First-principles data

Compound	System	Theory	Remark	Result
antiparallel bilayer of ZrSe2 with its upper layer shifted 5/12 of the cell's long diagonal from AbC CbA stacking	under a vertical pressure of 4 GPa, sites lettered from the bottom, anions in capitals, AbC AcB is at 1/3	r2SCAN+rVV10	not checked against measurements	stacking energy (enthalpy) referenced to AbC AcB 20.53 meV per unit cell; d_int (distance between the layers' facing atomic planes) 2.819 Å; electrostatic potential offset between vacuum plateaus (top minus bottom) 57.5 mV
an antiparallel bilayer of PtS2 in AbC CbA stacking	under a vertical pressure of 2 GPa, sites lettered from the bottom, anions in capitals	optB86b-vdW	not checked against measurements; sensitive to the choice of valence shells	stacking energy (enthalpy) referenced to AbC AcB 217.73 meV per unit cell; d_int (distance between the layers' facing atomic planes) 3.379 Å
an antiparallel bilayer of HfS2 in AbC CbA stacking	under a vertical pressure of 1 GPa, sites lettered from the bottom, anions in capitals	HSE06-D3(BJ) on r2SCAN+rVV10 geometries	not checked against measurements; sensitive to the layer spacing, which this method didn't relax	stacking energy (enthalpy) referenced to AbC AcB 127.51 meV per unit cell
antiparallel bilayer SnSe2 halfway between the AbC AcB and AbC BaC stackings	layers pressed together at 8 GPa, registry given from bottom to top, anions as capital letters	r2SCAN+rVV10	not checked against measurements	stacking energy (enthalpy) referenced to AbC AcB 97.56 meV per unit cell; d_int (distance between the layers' facing atomic planes) 2.513 Å
antiparallel bilayer SnS2 with eclipsed interfacial anions (AbC CbA stacking)	layers pressed together at 2 GPa, registry given from bottom to top, anions as capital letters	optB86b-vdW	not checked against measurements; sensitive to the choice of valence shells	stacking energy (enthalpy) referenced to AbC AcB 189.20 meV per unit cell; d_int (distance between the layers' facing atomic planes) 3.404 Å